pristine GaN(10-10), surface Ga atom (bonded to 3 N, and to F of the adsorbate; 0.1 Å below the adsorbate-free surface's top heavy atom) beside intact adsorbed XeF2, at a coverage of 1.01/nm² by r2SCAN ΔSCF on r2SCAN+rVV10 geometries (remark: its lab check passed, but had no case like this; its calibration, in a metal, may not carry over; at best metastable, as a reacted form is lower) => Ga 2p3/2 binding energy (referenced to the vacuum level of the adsorbate-free surface, calibrated to one measured line) 1121.88 eV
bare β-Ga2O3(010), surface Ga atom (bonded to 3 O, and to Cl of the adsorbate; 0.2 Å below the adsorbate-free surface's top heavy atom; one of 2 alike) beside reacted BCl3 (split into BCl2 (on Ga and O) and Cl (on Ga)), coverage 0.73 per nm² by PBEsol ΔSCF on r2SCAN+rVV10 geometries (remark: its lab check passed, but had no case like this; the surface is metastable, as it has a lower form; its calibration, in a metal, may not carry over; other products may be lower) => Ga 2p3/2 binding energy (referenced to the vacuum level of the adsorbate-free surface, calibrated to one measured line) 1123.02 eV
bare GaAs(110), surface Ga atom (bonded to 3 As, and to N of the adsorbate; 0.1 Å below the adsorbate-free surface's top heavy atom; one of 2 alike) beside the adsorbed product of the step Ti(NMe2)4 → Ti(NMe2)3* + NMe2*, coverage 0.74 per nm² by r2SCAN ΔSCF on r2SCAN+rVV10 geometries (remark: its lab check passed, but had no case like this; its calibration, in a metal, may not carry over; the product may have lower forms) => Ga 2p3/2 binding energy (referenced to the vacuum level of the adsorbate-free surface, calibrated to one measured line) 1121.60 eV